Compound & Symmetry & System & Theory & Result & experiment \\
\hline
monoclinic (As$_4$S$_4$)(NH$_3$)$_2$ & C2 & - & r2SCAN+rVV10 & density ρ 2.66 g cm⁻³; energy above the convex hull of competing phases 28 meV atom⁻¹; cohesive energy of the solid 3.25 eV/atom & - \\
B2 rubidium fluoride & - & - & DFT (r2SCAN) & density ρ 4.51 g cm⁻³; energy above the convex hull of competing phases 52 meV atom⁻¹; cohesive energy of the solid 3.63 eV/atom & RbF (Fm-3m): cohesive energy = 717 kJ/mol (heats of formation); RbF (NaCl structure, Fm-3m): density = 3.8665 g/cm³ \\
rhombohedral LiScTi$_3$O$_8$ & R3m & - & DFT (r2SCAN) & density ρ 3.50 g cm⁻³; energy above the convex hull of competing phases 107 meV atom⁻¹; cohesive energy of the solid 6.48 eV/atom & - \\
orthorhombic AgPaSe$_3$ & Cmcm & - & r2SCAN+D4 & density ρ 7.97 g cm⁻³; energy above the convex hull of competing phases -18 meV atom⁻¹ & - \\
B-ditantalum pentoxide & - & - & DFT (r2SCAN) & density ρ 8.75 g cm⁻³; energy above the convex hull of competing phases -112 meV atom⁻¹; cohesive energy of the solid 7.39 eV/atom & Ta2O5 (phase not stated): density = 8.2 g/cm³ (printed as specific gravity), cohesive energy = 7.16 eV per atom (atomization enthalpy at 298 K, from measured heats, thermochemical cycle) \\
triclinic Ca$_2$Hf$_3$Ta$_2$O$_{13}$ & P1 & - & DFT (r2SCAN) & density ρ 8.55 g cm⁻³; energy above the convex hull of competing phases 36 meV atom⁻¹; cohesive energy of the solid 7.31 eV/atom & - \\
orthorhombic SrCo$_2$O$_3$ & Cmcm & - & r2SCAN+U & density ρ 5.59 g cm⁻³ & - \\
LiBO2 & Iba2 & no spin & r2SCAN+rVV10 & density ρ 2.26 g cm⁻³; cohesive energy of the solid 5.96 eV/atom & LiBO2 (P21/c): density = 2.18 g/cm³ \\
orthorhombic SrCuFeS$_3$ & Cmcm & - & DFT (r2SCAN) & density ρ 4.42 g cm⁻³; cohesive energy of the solid 4.25 eV/atom; DOS(E$_F$) 0.104 per eV per atom & - \\
tetragonal YNi$_4$B$_4$ & P4$_2$/nmc & - & DFT (r2SCAN) & density ρ 6.91 g cm⁻³; cohesive energy of the solid 5.73 eV/atom; DOS(E$_F$) 0.603 per eV per atom & - \\
triclinic CsInSn$_2$Se$_6$ & P1 & - & r2SCAN+rVV10 & density ρ 4.99 g cm⁻³; energy above the convex hull of competing phases -3 meV atom⁻¹; cohesive energy of the solid 3.39 eV/atom & CsInSn2Se6 (trigonal): density = 5.02 g/cm³ (X-ray density) \\
cubic dicesium telluride (Cs$_2$Te) & Fm$\bar{3}$m & - & r2SCAN+rVV10 & density ρ 3.76 g cm⁻³; energy above the convex hull of competing phases 20 meV atom⁻¹; cohesive energy of the solid 2.59 eV/atom & Cs2Te (Pnma): density = 4.3 g/cm³ (pycnometric) \\